{"compound": "Ge₇Si₅", "space_group": "P1", "system": "substitutional Sb on the Ge site (next to 3 Ge and 1 Si), 1 in 21", "method": "r2SCAN", "substitution energy [eV]": 1.12}
{"compound": "HfZrGe₂O₈", "space_group": "I-4m2", "system": "substitutional Sb on the Ge site (site 1 of 2), 1 in 6", "method": "LDA", "remark": "doubtful: it includes the strain energy of another functional's geometry", "substitution energy [eV]": 3.38}
{"compound": "YB₂C₂", "space_group": "P4/mbm", "system": "substitutional Sr on the Y site, 1 in 8", "method": "PET-OMAD-S (machine-learned potential)", "substitution energy [eV]": 1.20}
{"compound": "ZrCuSiAs", "space_group": "P4/nmm", "system": "substitutional P on the As site, 1 in 8", "method": "PET-OMat-S (machine-learned potential)", "substitution energy [eV]": -0.44}
{"compound": "LuOs₃B₂", "space_group": "P6/mmm", "system": "substitutional Ru on the Os site, 1 in 18", "method": "PBEsol", "substitution energy [eV]": -0.34}
{"compound": "In₂AlN₃", "space_group": "P3m1", "system": "substitutional C on the N site (site 6 of 6), 1 in 18", "method": "r2SCAN+rVV10", "remark": "doubtful: it includes the strain energy of another functional's geometry", "substitution energy [eV]": 3.79}
{"compound": "NiAl (nickel monoaluminide)", "space_group": "R-3m", "system": "substitutional Cu on the Ni site, under +1.6% of biaxial strain in the (0001) plane ({111} on the underlying cubic axes), 1 in 16", "method": "r2SCAN+rVV10", "substitution energy [eV]": 0.51}
{"compound": "NbMoS₂Se₂", "space_group": "P3m1", "system": "substitutional Cl on the Se site (next to 3 Mo), 1 in 8", "method": "PBE+D3(BJ)", "substitution energy [eV]": 0.28}
{"compound": "TiPtSi", "space_group": "Pnma", "system": "Al substituting for Si, 1 in 8", "method": "PET-MAD-S 1.6 (machine-learned potential)", "substitution energy [eV]": 0.33}
{"compound": "BaPbSn₂O₆", "space_group": "I-42m", "system": "substitutional Sc on the Sn site, 1 in 6", "method": "PET-OMat-S (machine-learned potential)", "substitution energy [eV]": -3.86}
{"compound": "GaSc₂N₃", "space_group": "P-3m1", "system": "substitutional Cd on the Ga site, 1 in 4", "method": "MACE-MPA-0 (machine-learned potential)", "substitution energy [eV]": 2.32}
{"compound": "Mo₂Pt₄NiSi₅", "space_group": "Pm", "system": "substitutional Ge on the Si site (site 5 of 5), 1 in 10", "method": "r2SCAN", "substitution energy [eV]": 0.47}
{"compound": "Pt₅S₂Se₈", "space_group": "P1", "system": "substitutional Bi on the Pt site (site 1 of 5), 1 in 10", "method": "rVV10", "substitution energy [eV]": 1.03}
{"compound": "Fe₃Ga", "space_group": "P4/mmm", "system": "substitutional Al on the Ga site, under -0.75% of biaxial strain in the (001) plane, 1 in 8", "method": "PBEsol", "substitution energy [eV]": -0.15}
{"compound": "ThB₂C", "space_group": "R-3m", "system": "substitutional O on the B site, 1 in 12", "method": "r2SCAN", "substitution energy [eV]": -0.15}
{"compound": "In2Ga3AlAs6", "space_group": "Pm", "system": "Cd substituting for Ga (site 1 of 3), 1 in 6", "method": "r2SCAN+rVV10", "remark": "doubtful: it includes the strain energy of another functional's geometry", "substitution energy [eV]": 1.21}